Simulation summary

Within B2GP-PLYP-D3(BJ)//ωB97X-D3(BJ), the gas-phase DEA pathway of TiF(NH3) with TiF⁻ as the ionic fragment and NH3 as the neutral fragment (remark: not checked against measurements; a ground state's spin is unsure) is found to have a minimum energy thermochemically required for the reaction at 0 K of 0.03 eV.
Within r2SCAN-D4//ωB97X-D3(BJ), the gas-phase dissociative electron attachment e⁻ + AsCl2(NEt2) → AsCl2 + NEt2⁻ (remark: not checked against measurements) is found to have a minimum energy thermochemically required for the reaction at 0 K of 1.70 eV.
the electron-attachment-induced fragmentation of vapor-phase WO2(NH2)2 into WO(NH2)2⁻ and neutral O was studied in r2SCAN-D4//ωB97X-D3(BJ) (remark: not checked against measurements), where its minimum energy thermochemically required for the reaction at 0 K equals 7.03 eV.
the gas-phase dissociative ionization e⁻ + ZrCl3I → ZrCl2I⁺ + Cl + 2 e⁻ was studied in ωB97M-V//ωB97X-D3(BJ) (remark: not checked against measurements), where its minimum energy thermochemically required for the reaction at 0 K equals 12.60 eV.
Within CCSD(T)//ωB97X-D3(BJ), the gas-phase dissociative electron attachment e⁻ + NiHI → NiH + I⁻ (remark: not checked against measurements) is found to have a minimum energy thermochemically required for the reaction at 0 K of -0.80 eV.
Within ωB97M-V//ωB97X-D3(BJ), the gas-phase dissociative ionization e⁻ + TeCl(OMe) → Te(OMe)⁺ + Cl + 2 e⁻ (remark: not checked against measurements) is found to have a minimum energy thermochemically required for the reaction at 0 K of 11.07 eV.
e + BHI → H + BI+ + 2e (dissociative ionization, gas phase) was studied in CCSD(T)//ωB97X-D3(BJ) (remark: not checked against measurements), where its minimum energy thermochemically required for the reaction at 0 K equals 12.06 eV.
the gas-phase dissociative ionization e⁻ + InMe2(NCO) → InMe(NCO)⁺ + CH3 + 2 e⁻ was studied in B2GP-PLYP-D3(BJ)//ωB97X-D3(BJ) (remark: not checked against measurements), where its minimum energy thermochemically required for the reaction at 0 K equals 9.56 eV.
Within PBE0-D3(BJ)//ωB97X-D3(BJ), the gas-phase dissociative ionization e⁻ + SiH3(NiPr2) → SiH2(NiPr2) + H⁺ + 2 e⁻ (remark: not checked against measurements) is found to have a minimum energy thermochemically required for the reaction at 0 K of 17.19 eV.
the gas-phase dissociative ionization e⁻ + Mo(MeCp)(CO)2(NO) → Mo(CO)2(NO) + MeCp⁺ + 2 e⁻ was studied in PBE0-D3(BJ)//ωB97X-D3(BJ) (remark: not checked against measurements; the double hybrid and the other functionals disagree; a ground state's spin is unsure), where its minimum energy thermochemically required for the reaction at 0 K equals 12.81 eV.
the electron-attachment-induced fragmentation of vapor-phase MoCl2(CO)3 into MoCl(CO)3⁻ and neutral Cl was studied in B2GP-PLYP-D3(BJ)//ωB97X-D3(BJ) (remark: not checked against measurements; a ground state's spin is unsure), where its minimum energy thermochemically required for the reaction at 0 K equals -0.64 eV.
the gas-phase ion-pair formation e⁻ + InMe(SMe) → In(SMe)⁺ + CH3⁻ + e⁻ was studied in PBE0-D3(BJ)//ωB97X-D3(BJ) (remark: not checked against measurements), where its minimum energy thermochemically required for the reaction at 0 K equals 8.77 eV.
Within PBE0-D3(BJ)//ωB97X-D3(BJ), the dissociative (e,2e) reaction of gas-phase RuHCl2 leading to neutral RuHCl and the Cl⁺ ion (remark: not checked against measurements; a ground state's spin is unsure) is found to have a minimum energy thermochemically required for the reaction at 0 K of 16.86 eV.
the gas-phase dissociative electron attachment e⁻ + Mo(O)MeCl → MoMeCl⁻ + O was studied in r2SCAN-D4//ωB97X-D3(BJ) (remark: not checked against measurements), where its minimum energy thermochemically required for the reaction at 0 K equals 5.31 eV.
Within r2SCAN-D4//ωB97X-D3(BJ), the electron-impact fragmentation of CoH(CO)3 gas into the cation Co(CO)3⁺ and the atomic anion H⁻ (remark: not checked against measurements) is found to have a minimum energy thermochemically required for the reaction at 0 K of 9.50 eV.
Within r2SCAN-D4//ωB97X-D3(BJ), e + MoFCl3 → F + MoCl3+ + 2e (dissociative ionization, gas phase) (remark: not checked against measurements) is found to have a minimum energy thermochemically required for the reaction at 0 K of 13.64 eV.